| Formula | Symmetry | Theory | Result |
|---|---|---|---|
| triclinic BaSi₇P₁₀ | P1 | r2SCAN + spin-orbit coupling | r2SCAN gap with the coupling 1.01 eV |
| trigonal HfZrCS | P3̄m1 | r2SCAN | band centre from the Fermi level (filled shells, S 3p) -5.43 eV |
| CaLaAg4 | Imm2 | r2SCAN | reflectance (450 nm) 49 %; reflectance (550 nm) 61 %; reflectance (633 nm) 65 %; reflectance (650 nm) 66 % |
| monoclinic C₂H₃BF₄LiN | P2₁/c | r2SCAN+rVV10 | mean Bader basin volume (Li) 3.1 Å³; mean Bader basin volume (B) 1.0 Å³; mean Bader basin volume (C) 9.5 Å³; mean Bader basin volume (N) 22.9 Å³; mean Bader basin volume (H) 6.0 Å³; mean Bader basin volume (F) 15.9 Å³ |
| rhombohedral Ba₁₂Sr₆Ca | R3̄ | r2SCAN | volume 64 Å³/atom |
| tetragonal NbNiIn | I4mm | r2SCAN | absorption of a small sphere in water (400 to 700 nm) 10 μm²/μm³; absorption of a small sphere in water (700 to 1350 nm) 5.1 μm²/μm³ |
| monoclinic Ti₆C₃O₂N | C2/m | r2SCAN | mean Bader basin volume (Ti) 8.0 Å³; mean Bader basin volume (C) 12.2 Å³; mean Bader basin volume (O) 11.2 Å³; mean Bader basin volume (N) 11.9 Å³ |
| MgCdSnCl6 | P-31c | r2SCAN+rVV10 | mean Bader basin volume (Mg) 5.5 Å³; mean Bader basin volume (Cd) 15.7 Å³; mean Bader basin volume (Sn) 22.5 Å³; mean Bader basin volume (Cl) 30.5 Å³ |
| monoclinic RbHgAuSe₂ | P2/c | r2SCAN+rVV10 | volume 30 Å³/atom |
| Li3PaSe4 | P2/c | r2SCAN shifted to the HSE06 gap | refractive index at 589 nm (along a) 2.83; refractive index at 589 nm (along b) 2.95; refractive index at 589 nm (perpendicular to the ab plane) 3.02 |
| monoclinic Ba₄Ag₂Au₅ | P2/m | r2SCAN | states at the Fermi level 0.29 per eV per atom |
| tetragonal La₂Pt₃AgSn₄ | P4̄m2 | r2SCAN | unscreened plasma energy of free electrons 4.70 eV; least unscreened plasma energy over polarisations 4.01 eV; lowest plasmon 12.70 eV; sunlight absorbed by an opaque piece 45 %; daylight through a 10 nm film 31 %; width of hyperbolic range 0.00 eV |